DFT results

Ba5TeS4 [I4/m] by derived from the RPA on formation and cohesion (on r2SCAN's orbitals) -> mass-specific heat of formation −ΔHf/m from the RPA 2.385 kJ/g
Ti₂NiB₃ [Pmmm] by derived from the RPA on formation and cohesion (on r2SCAN's orbitals) -> mass-specific heat of formation −ΔHf/m from the RPA 2.683 kJ/g
Ba₄P₂Te [I-42d] by derived from the RPA on formation and cohesion (on r2SCAN's orbitals) -> mass-specific heat of formation −ΔHf/m from the RPA 1.357 kJ/g
RbSc₂PS₂ [P-3m1] by derived from the RPA on formation and cohesion (on r2SCAN's orbitals) -> mass-specific heat of formation −ΔHf/m from the RPA 4.008 kJ/g
ZrMo₃B₂C₂ [Amm2] by derived from the RPA on formation and cohesion (on r2SCAN's orbitals) -> mass-specific heat of formation −ΔHf/m from the RPA 0.902 kJ/g